GGA-PBEsol predicts that InGa2AlSb4 in I-4 (+3% [110] uniaxial strain, lateral dimensions fixed) has a softest optical mode frequency at q = 0 (negative if unstable) of 50.99 cm⁻¹.

r2SCAN+D3(BJ) predicts that CaY2O4 in Cmcm has a softest optical mode frequency at q = 0 (negative if unstable) of 33.79 cm⁻¹, an average high-frequency dielectric constant of 3.853 and a direction-averaged n(0) of 1.963.

HSE06 hybrid DFT predicts that AuMnO2 in C2/m (keeping the AgMnO2 lattice) has a softest optical mode frequency at q = 0 (negative if unstable) of 102.4 cm⁻¹.

HSE06 hybrid DFT gives BaPt4Al in F-43m a softest optical mode frequency at q = 0 (negative if unstable) of -72.38 cm⁻¹.

r2SCAN meta-GGA predicts that Li2NaTaS4 in P-42m (+3% biaxial strain in the (001) plane) has a softest optical mode frequency at q = 0 (negative if unstable) of 65.65 cm⁻¹, an average high-frequency dielectric constant of 2.537, a direction-averaged n(0) of 1.593 and a double refraction (ne − no) of -0.076.

SevenNet-l3i5 (machine-learned potential) predicts that SrMg2Cu in R3m has a softest optical mode frequency at q = 0 (negative if unstable) of 79.16 cm⁻¹.

r2SCAN+D3(BJ) predicts that Hf6TeSe3 in Amm2 (biaxial ε∥ = +1.5%, (001) plane) has a softest optical mode frequency at q = 0 (negative if unstable) of 66.45 cm⁻¹.

BEEF-vdW gives Ta2Co in I4/mcm a softest optical mode frequency at q = 0 (negative if unstable) of 96.08 cm⁻¹.

GAM predicts that rutile ruthenium dioxide has a softest optical mode frequency at q = 0 (negative if unstable) of 172.2 cm⁻¹.

PET-OMAD-S (machine-learned potential) gives VTaNbIr in F-43m (keeping the TiTaNbIr lattice) a softest optical mode frequency at q = 0 (negative if unstable) of 135.0 cm⁻¹.

GGA-PBEsol predicts that NiCuTe in F-43m (P = 20 GPa) has a softest optical mode frequency at q = 0 (negative if unstable) of 174.5 cm⁻¹.

r2SCAN meta-GGA predicts that Ge2MgS2Te in P3m1 has a softest optical mode frequency at q = 0 (negative if unstable) of 51.95 cm⁻¹.

GGA-PBEsol predicts that Ba3In2O6 in I4/mmm has a softest optical mode frequency at q = 0 (negative if unstable) of 55.81 cm⁻¹.

HSE06 hybrid DFT gives ScPtNi2 in P4/mmm (P = 10 GPa) a softest optical mode frequency at q = 0 (negative if unstable) of 172.5 cm⁻¹.

DFT-LDA predicts that PdIn2 in Fm-3m has a softest optical mode frequency at q = 0 (negative if unstable) of 135.2 cm⁻¹.

PET-OMAD-S (machine-learned potential) gives CdAlAsS in R3m (keeping the CdGaAsS lattice) a softest optical mode frequency at q = 0 (negative if unstable) of 52.46 cm⁻¹.